- a-Hf<sub>2</sub>Si<sub>2</sub>O<sub>5</sub>N<sub>2</sub>, reaction Hf-O + H2 → Hf-H + H-O of one molecule with one Hf-O bond, at one 2.21 Å bond picked for a low transition state, with the attacked Hf bonded to 6 O, and the leaving O to 3 Hf at angles of 99° and 137° to the bond, with the molecule beside it, before it reacts: r2SCAN+rVV10 (remark: a learned potential made the glass) net charge on the attacked Hf by Bader partitioning 2.64 e, atoms-in-molecules (AIM) net charge of the leaving oxygen -1.29 e, Bader charge of the molecule's attacking hydrogen -0.07 e, Bader charge on the transferred H atom 0.06 e